Calculated properties

At the HSE06 on r2SCAN geometries level, a Ga atom (bonded to 5 O; 3.86 Å from the defect) at an O vacancy (charge 0; the missing O was bonded to 3 Ga; nearest metals Ga at 1.5 Å, Ga at 1.7 Å, Ga at 2.0 Å, Ga at 2.8 Å and Ga at 3.1 Å) in amorphous Ga2O3 (remark: such values missed their lab check; a learned potential made the glass; the sign means little, as η is near 1) shows a gallium-71 quadrupolar coupling C_Q of -14.4 MHz.
According to RPBE ΔSCF on r2SCAN+rVV10 geometries, a Si atom (in C3H9Si; bonded to 3 C, and to Si of the surface) of reacted SiMe3F (split into C3H9Si (on Si) and F (on Si)) on clean NiSi(010) (Pnma setting, b the shortest axis) (at a coverage of 0.89/nm²) (remark: its lab check passed, but had no case like this; the thin slab distorts; the surface is metastable, as it has a lower form; other products may be lower) has a Si 2p3/2 core-level binding energy relative to E_F (calibrated against one experimental peak) of 99.50 eV and a ΔBE(Si 2p3/2) vs. the substrate peak of -0.17 eV.
According to r2SCAN+rVV10, the reaction B-N + H2 → B-H + H-N of one molecule with one B-N bond in amorphous SiBCN with 8% H (modelled as Si28B24N54C8H10) (at one 1.44 Å bond picked for a low product, with the attacked B bonded to 2 N and 1 C, and the leaving N to 1 H and 2 B at angles of 104° and 114° to the bond, with the molecule beside it, before it reacts) (remark: the glass is a bond-switching model) has a net charge on the attacked B by Bader partitioning of 2.16 e, an atoms-in-molecules (AIM) net charge of the leaving nitrogen of -2.00 e, a QTAIM charge of the molecule's attacking H atom of 0.01 e and a QTAIM charge of the transferred H atom of -0.03 e.
According to DFT-HSE06, Na on Si's site in 4H-SiC in P63mc (on the 2a site with 4 C neighbours at a mean 1.88 Å) has a r_min(Na–C), charge state q = +1 of 2.22 Å, a Na dopant offset from the lattice site at q = +1 of 0.04 Å, a r_min(Na–C), charge state q = 0 of 2.20 Å, a Na dopant offset from the lattice site at q = 0 of 0.06 Å, a r_min(Na–C), charge state q = -1 of 2.19 Å and a Na dopant offset from the lattice site at q = -1 of 0.09 Å.
According to r2SCAN+rVV10, the reaction hexyne → C6H9* + H* (by C-H scission; hexyne = 3-hexyne) on bare W(110) surface (1.13 nm² of surface per supercell) (remark: this method missed its lab check on barriers) has an activation barrier from the adsorbed state of 0.53 eV and an E_TS relative to the separated reactants of -4.50 eV.
At the DFT-r2SCAN level, an O atom (bonded to 2 In, 1 Ga and 1 Zn; 3.33 Å from the defect) at interstitial H (charge +1; as a hydroxyl; nearest metals Ga at 2.5 Å, Zn at 2.5 Å, Zn at 2.7 Å, Ga at 2.8 Å and Ga at 3.0 Å) in amorphous InGaZnO4 (remark: such values missed their lab check; a learned potential made the glass; includes a lasting rearrangement of the glass) shows a ¹⁷O quadrupolar coupling constant C_Q of -2.95 MHz and a quadrupolar asymmetry of 0.85.
At the r2SCAN+rVV10 level, Mg-Ta co-doped h-BN-like AlN (16.7% Mg, 8.33% Ta of cation sites), constrained to be planar (Al36Mg8Ta4N48 SQS supercell, one configuration, coherent with wurtzite (0001) at -1% biaxial strain) shows an average QTAIM atomic charge of Al of 2.52 e, an average QTAIM atomic charge of Mg of 1.70 e, an average QTAIM atomic charge of Ta of 2.52 e and an average QTAIM atomic charge of N of -2.38 e.
At the HSE06 ΔSCF on r2SCAN+rVV10 geometries level, an I atom (bonded to Hf; one of 4 alike) of intact adsorbed HfI4 on amorphous SiO2 with 4.1 Si-CH3 groups/nm² (at a coverage of 0.69/nm²) (remark: not checked against measurements; one small patch, and a learned potential made the glass; at best metastable, as a reacted form is lower) shows a ΔE_B(I 3d5/2) relative to Hf-bonded I in HfI4 gas of -2.52 eV.
At the CCSD(T) with measured sublimation enthalpies level, the reaction Mo(PhMe)2(g) + 22 (CH3)2NNH2(g) → Mo(s) + 22 HN(CH3)2(g) + 14 HCN(g) + 8 NH3(g) shows a change in enthalpy on reaction, ΔH, at 298 K of -10.29 eV.
At the ωB97X-D3(BJ) level, gaseous SiHCl2Br⁻ (doublet, anion of: bromodichlorosilane) shows a Hirshfeld charge on Si of 0.10 e, a Hirshfeld charge on H of -0.10 e, a lowest Hirshfeld partial charge on any Cl atom of -0.34 e, a most positive Hirshfeld charge on a single Cl atom of -0.25 e, a Hirshfeld charge on Br of -0.41 e and a Hirshfeld atomic spin population of silicon of 0.54.
At the transition-state theory on PBEsol with r2SCAN+rVV10's prefactor level, a single Ir adatom at a B-type step on Ir(111) with 50% Si in the edge row, at every other site (remark: the same calculation in r2SCAN+rVV10 missed its lab check on barriers; the adatom is metastable, as it's lower once it enters or rearranges the surface; the added element's arrangement is assumed; the prefactor is assumed, and may be tenfold off) shows a step-edge exchange rate per path for adatom descent at 25 °C of 2.2e+07 s⁻¹, a step-edge exchange rate per path for adatom descent at 100 °C of 2.4e+08 s⁻¹, a step-edge exchange rate per path for adatom descent at 250 °C of 3.5e+09 s⁻¹ and a step-edge exchange rate per path for adatom descent at 400 °C of 1.6e+10 s⁻¹.
According to DFT-r2SCAN, GaN in P6_3mc (hexagonal wurtzite, compressive loading parallel to [0001], cell otherwise free to deform) has a strain perpendicular to both the compression axis and [2-1-10] at 12% axial shortening of 3.4 %, a strain perpendicular to both the compression axis and [2-1-10] at 12.8% axial shortening of 3.8 %, a strain perpendicular to both the compression axis and [2-1-10] at 14% axial shortening of 4.3 % and a strain perpendicular to both the compression axis and [2-1-10] at 16% axial shortening of 5.4 %.